{"formula": "first transition state (TS1) of Si–O bond cleavage by H2O, assisted by NH₃, in the Si(OH)₃-OSiH₃ cluster model of SiO₂ in water", "case": "3 further explicit waters, etchant at 1 mol/L, associative path; at this point: Si-O forms and H transfer", "xc": "ωB97M-V/SMD//B3LYP-D4", "Si-O Wiberg bond order (bond to the leaving group)": 0.62, "intrinsic atomic orbital charge on the central Si [e]": 1.87, "intrinsic atomic orbital charge on the leaving O [e]": -1.03, "Si-O Wiberg bond order (forming bond)": 0.32}
{"formula": "transition state in the aqueous cleavage of the Si-O bond of Si(CH3)3-OSiH3 (a cluster model of a low-k organosilicate) by acid hydrolysis with H3O⁺", "case": "3 further explicit waters, etchant at 1 mol/L, direct path with no adduct; at this point: Si-O forms, Si-O breaks and 2 H transfers", "xc": "ωB97M-V/SMD//B3LYP-D4", "Si-O Wiberg bond order (bond to the leaving group)": 0.46, "intrinsic atomic orbital charge on the central Si [e]": 1.52, "intrinsic atomic orbital charge on the leaving O [e]": -0.84, "Si-O Wiberg bond order (forming bond)": 0.14}